We ran r2SCAN on Cs2AgO4N [No. 1] (non-spin-polarized) and found that its volume is 22 Å³ per atom.
When a (100) slab of Re2MoIrCu2S8 [No. 121] is calculated with r2SCAN, the surface energy is 0.8 J/m².